{"formula": "clean (110)-oriented GaAs surface", "case": "Sn atom (bonded to 3 N, and to As of the surface) of intact adsorbed Sn(NMe2)4, at a coverage of 0.74/nm²", "xc": "r2SCAN ΔSCF on r2SCAN+rVV10 geometries", "remark": "not checked against measurements; partly dissociated, with a bond stretched by over 18%", "core-level Sn 3d5/2 binding-energy shift (relative to Sn bonded to 4 N in gaseous Sn(NMe2)4) [eV]": -0.45, "initial-state part of the Sn 3d5/2 shift (relative to Sn bonded to 4 N in gaseous Sn(NMe2)4) [eV]": 1.41, "final-state (screening) part of the Sn 3d5/2 shift (relative to Sn bonded to 4 N in gaseous Sn(NMe2)4) [eV]": -1.86}
{"formula": "V_Ga near the interface of HfO2 with the (110) face of GaAs", "case": "1.1 Å into the GaAs from interface 2, the lower (110) face of GaAs against HfO2, site bonded to 3 As + 1 O", "xc": "HSE06", "remark": "one site in one model; this method missed its lab check", "isotropic As-75 hyperfine coupling of the atom with the most spin (charge state -2) [MHz]": 91.8}
{"formula": "amorphous In-Ga-Zn-O (In:Ga:Zn = 2:1:1)", "case": "O atom (neighbours Ga at 1.88 Å (which has 3 O), In at 2.10 Å (5 O), In at 2.15 Å (5 O); 3.01 Å from the defect) at an O vacancy with one H 2.3 Å away (charge -1; as H on metal; the missing O was bonded to 1 In and 2 Ga; the metals nearest to the vacant site are Ga at 1.7 Å, In at 1.7 Å, Ga at 2.2 Å, Zn at 3.2 Å and In at 3.2 Å)", "xc": "HSE06 on r2SCAN geometries", "remark": "such values missed their lab check; a learned potential made the glass; it may ionize in a larger cell; metals trap two of the electrons, and in HSE06 such forms are almost never as stable as charge +1", "quadrupole coupling C_Q of ¹⁷O [MHz]": 4.68, "field-gradient asymmetry η": 0.42}
{"formula": "clean (100)-oriented TiN surface", "case": "surface Ti atom (bonded to 5 N and H; 0.1 Å below the adsorbate-free surface's top heavy atom) beside the adsorbed product of the step SiH2(NEt2)2 → SiH2(NEt2)* + NEt2*, at a coverage of 0.86/nm²", "xc": "RPBE ΔSCF on r2SCAN+rVV10 geometries", "remark": "its lab check passed, but had no case like this; the program warned about the relaxation's electronic state; its calibration, in a metal, may not carry over; the product may have lower forms", "core-level Ti 2p3/2 binding energy (from the Fermi level, calibrated to one measured line) [eV]": 454.63}
{"formula": "fluorinated monoclinic HfO2(-111), with 18.3 F per nm²", "case": "ligand transfer F* + SiCl(CH3)3 → Cl* + SiF(CH3)3, which hands Cl to a top Hf atom (originally bonded to 5 F and 3 O), 1.31 nm² cell", "xc": "r2SCAN+rVV10", "remark": "not checked against measurements; a surface atom is also pulled from its site; the product has a lower form; the starting site has a lower form; the surface is metastable, as it has a lower form", "reaction energy (from the separated reactants to the separated products) [eV]": 0.77, "desorption energy of the gaseous product [eV]": 0.57}
{"formula": "indium gallium oxide (amorphous, 1 In per 2 Ga)", "case": "O atom (neighbours Ga at 1.86 Å (which has 4 O), In at 2.02 Å (4 O), In at 2.34 Å (5 O); 1.7 Å from the defect) at an O vacancy (charge +2; the missing O was bonded to 2 In and 1 Ga; nearest metals In at 1.6 Å, Ga at 2.6 Å, In at 2.6 Å, Ga at 3.1 Å and Ga at 3.6 Å), spectral broadening 1 eV, measured ZnO peak used as the energy calibration standard", "xc": "r2SCAN with a full core hole", "remark": "not checked against measurements; a learned potential made the glass; includes a lasting rearrangement of the glass", "peak cross-section of the O K-edge absorption (1st of 2 peaks) [Mb]": 1.02, "peak cross-section of the O K-edge absorption (2nd of 2 peaks) [Mb]": 0.65}
{"formula": "gas-phase ligand exchange Ti(CH3)Cl3 + Al(N(CH3)2)3 → Ti(N(CH3)2)Cl3 + Al(N(CH3)2)2(CH3)", "xc": "ωB97M-V//ωB97X-D3(BJ)", "remark": "not checked against measurements", "reaction enthalpy at 298 K [kJ/mol]": -42.0, "Gibbs energy of reaction at 100 °C and 1 bar [kJ/mol]": -50.8, "Gibbs energy of reaction at 200 °C and 1 bar [kJ/mol]": -52.5, "Gibbs energy of reaction at 300 °C and 1 bar [kJ/mol]": -54.2, "Gibbs energy of reaction at 400 °C and 1 bar [kJ/mol]": -55.8}
{"formula": "Ga2O3 with an amorphous structure", "case": "Ga atom (with a share of the trapped electrons; neighbours O at 1.81, 1.85 and 2.02 Å; nearest metal Ga at 2.40 Å; 1.7 Å from the defect) at an O vacancy with one H 2.3 Å away (charge -1; as H on metal; the missing O was bonded to 3 Ga; the metals nearest to the vacant site are Ga at 1.0 Å, Ga at 1.7 Å, Ga at 3.0 Å, Ga at 3.5 Å and Ga at 3.6 Å)", "xc": "HSE06 on r2SCAN geometries", "remark": "such values missed their lab check; a learned potential made the glass; metals trap two of the electrons; includes a lasting rearrangement of the glass", "quadrupole coupling C_Q of ⁷¹Ga [MHz]": 41.5, "field-gradient asymmetry η": 0.26}
{"formula": "H/Si0.25Ge0.75(001)-(2×1) (covered except at the reacting site)", "case": "band of the wag of BH2 bonded to two Si (one mode per cell) at the reacting site after the step B2H6(g) → BH3* + BH3(g) (at the two atoms of one dimer (bare Si and bare Si)), 2.5 nm² surface cell", "xc": "PBEsol", "remark": "not checked against measurements; the product may have lower forms", "infrared intensity (per cell, field normal to the surface) [km/mol]": 0.8}
{"formula": "unfunctionalized RuO2(110)", "case": "ordered monolayer of the sulfonic acid C8H18O3S (R-SO3H → RSO3* + H*, R = octyl, H* on a surface anion), 2.55 molecules/nm², 1 per cell", "xc": "r2SCAN+rVV10 on rev-vdW-DF2 geometries", "remark": "not checked against measurements; r2SCAN+rVV10's magnetism here may be an artefact; without spin, though the layer may be magnetic", "reaction energy per molecule (from the uncoated surface and the gas, negative if favourable) [eV]": -3.96}
{"formula": "TiSi2 (Strukturbericht C54), (113) twin boundary, Mg on Si site", "case": "one impurity atom per 0.72 nm², a being the shortest cell edge and c the longest", "xc": "PBEsol", "remark": "not checked against measurements; the fracture surfaces are metastable", "Rice-Wang change in the work of separation per solute atom (negative if embrittling) (solute left where the cleavage finds it) [eV]": -0.33}
{"formula": "MoF6 on a GaN(0001) slab with OH on three out of four top Ga atoms and H2O on the others", "case": "0.95 intact molecules per nm²", "xc": "r2SCAN+rVV10", "remark": "partly dissociated, with a bond stretched by over 18%; the slab has an unscreened polarization field; the surface is metastable, as it has a lower form; at best metastable, as a reacted form is lower in r2SCAN+rVV10; a bond of the surface opens", "deformation energy of the surface [eV]": 3.82, "deformation energy of the adsorbate [eV]": 4.05, "interaction energy of the deformed adsorbate and surface [eV]": -9.34, "nonlocal dispersion term of the adsorption energy [eV]": -0.49}
{"formula": "Si3H8(ads) → SiH3SiHSiH3(ads) + H(ads) on Si-terminated TaSi2(10-12), CH3-precovered at 7.9 nm⁻²", "case": "supercell area of 1.53 nm²", "xc": "harmonic transition-state theory on rev-vdW-DF2", "remark": "this method missed its lab check on clean surfaces' barriers; the surface itself rearranges; the layer rearranges into a lower form than its reference; an adsorbed state may be short-lived; it may split as it lands; the layer has a lower arrangement that the search missed; the saddle has no imaginary mode on a rigid slab; counts from the reactant's rearranged layer; the top may be too high, as its layer is in a higher form than the reactant's; the saddle is mainly another motion than the bond's breaking; further bonds break past the saddle", "log10 of the forward rate constant in s⁻¹ (200 °C)": -7.6, "log10 of the forward rate constant in s⁻¹ (300 °C)": -4.7, "log10 of the forward rate constant in s⁻¹ (400 °C)": -2.6}
{"formula": "TiAl3", "sg": "I4/mmm", "case": "one Ar atom captured by the Al monovacancy, most stable Al vacancy site, Ar with 4 Ti and 8 Al neighbors", "xc": "r2SCAN+rVV10 on rescaled r2SCAN geometries", "remark": "not checked against measurements; the lowest interstitial has a host atom off its site, which may take a high barrier to reach; in the undisturbed crystal it would dissolve less, bind to vacancies much more strongly and perhaps move faster", "binding energy of interstitial Ar to the vacancy (positive if they attract, without zero-point energy) [eV]": 4.76, "binding energy of interstitial Ar to the vacancy (positive if they attract, with zero-point energy from r2SCAN) [eV]": 4.76}
{"formula": "SiClN(CH3)2 on the mixed cobalt/silicon-terminated CoSi2 (110) surface", "xc": "RPBE//rev-vdW-DF2", "remark": "the same calculation in rev-vdW-DF2 missed its lab check", "formation energy (against CH4(g), NH3(g), SiH4(g), HCl(g) and H2(g)) [eV]": 1.26}
{"formula": "the reaction Ti(N(CH3)2)2Cl2(g) + 3/2 [AlI3]2(g) + 9/2 H2(g) → TiAl(s) + 2 AlCl(g) + HN(CH3)2(g) + CH3NCH2(g) + 9 HI(g)", "xc": "ωB97M-V with measured sublimation enthalpies and rev-vdW-DF2's formation energy of the solid", "remark": "this method missed its lab check", "reaction enthalpy at 298 K [eV]": 13.72}
{"formula": "rutile GeO2", "case": "Au incorporated on the Ge sublattice, lowest-energy structure taken separately for each charge", "xc": "r2SCAN", "remark": "the supercell may bias an open shell's anisotropy; not checked against measurements", "lowest principal value of the elastic dipole (positive if it expands the crystal) (charge -1, Fermi level at the valence band top) [eV]": 13.0, "middle principal value of the elastic dipole (positive if it expands the crystal) (charge -1, Fermi level at the valence band top) [eV]": 21.4, "highest principal value of the elastic dipole (positive if it expands the crystal) (charge -1, Fermi level at the valence band top) [eV]": 25.6}
{"formula": "Co(O2CH)2 → Co(O2CH) + O2CH (gas phase)", "xc": "CCSD(T)//ωB97X-D3(BJ)", "remark": "not checked against measurements", "bond dissociation energy at 0 K [eV]": 5.20}
{"formula": "Si-O bond cleavage in SiF-O by aqueous H3PO4, at a vertex of the Si6O9 prism on the lateral edge between its two triangles, other vertices bearing H (SiO2 cluster model)", "case": "extra explicit waters: 3, etchant: 1 M, mechanism: associative", "xc": "LC-ωPBE-D3(BJ)/SMD//B3LYP-D4", "remark": "this method missed its lab check", "Gibbs energy of the product complex relative to the separated reactants (25 °C) [kJ/mol]": 26.3}
{"formula": "gas-phase reaction Hf(CH3O)3Cp + SiH(OSiH3)3 → HfH(CH3O)3 + Si(OSiH3)3(cyclo[CHCHCHCHCH])", "case": "second reactant: a molecular model of a hydride; surface modeled: silica", "xc": "ωB97M-V//ωB97X-D3(BJ)", "remark": "not checked against measurements", "reaction enthalpy at 298 K [kJ/mol]": 130.1, "Gibbs energy of reaction at 100 °C and 1 bar [kJ/mol]": 127.0, "Gibbs energy of reaction at 200 °C and 1 bar [kJ/mol]": 125.8, "Gibbs energy of reaction at 300 °C and 1 bar [kJ/mol]": 124.4, "Gibbs energy of reaction at 400 °C and 1 bar [kJ/mol]": 123.0}
{"formula": "single adatom of W on Ru(0001) with one quarter of its top-layer sites taken by Pt", "xc": "RPBE", "remark": "the same calculation in r2SCAN+rVV10 missed its lab check on metal adatoms; the added element's arrangement is assumed", "adsorption energy from the free atom (negative if bound) [eV]": -6.204}
{"formula": "clean W(110)", "case": "C atom (in C5H5Co; bonded to H, 2 C and Co; one of 5 alike) of the adsorbed product of the step CoCp2 → Co(C5H5)* + C5H5*, at a coverage of 0.88/nm²", "xc": "RPBE ΔSCF on r2SCAN+rVV10 geometries", "remark": "not checked against measurements; the product may have lower forms", "core-level C 1s binding-energy shift (relative to C bonded to 4 H in gaseous CH4, after adding the adsorbate-free surface's work function) [eV]": -1.68}
{"formula": "an extra Ir atom in amorphous GeS2", "case": "charge +3, Fermi level at mid-gap, mean over cells' lowest sites", "xc": "r2SCAN+rVV10 on r2SCAN geometries", "remark": "not checked against measurements; a learned potential made the glass; charge or spin leaves the guest in some cells; the guest binds to a flaw of the glass in some cells", "solution energy (against bulk Ir) [eV]": 3.24, "solution energy (against a free Ir atom) [eV]": -4.33}
{"formula": "a-SiO2 (low density) containing one interstitial Ni atom", "case": "charge state q = 0, arithmetic mean over cells", "xc": "PBEsol on r2SCAN geometries", "remark": "not checked against measurements; the glass is a bond-switching model", "barrier to migrate 10 Å from its lowest site [eV]": 1.24}